Calculated properties

1. bare Cu(111) surface, isopropoxodimethylaluminium adsorbed on a full inhibitor layer of butanethiol (bound by BuSH → C4H9S* + ½ H2; 6.1 per nm²), less one molecule per cell,, supercell area of 1.48 nm²: r2SCAN+rVV10 (remark: the inhibitors move aside, over an unknown barrier) shortest aluminum–sulfur distance, from the molecule to an inhibitor 2.45 Å, Δz of the precursor's Al from the undisturbed layer's top heavy atom, positive above it -3.3 Å, net QTAIM (Bader) charge of the adsorbed species 0.00 e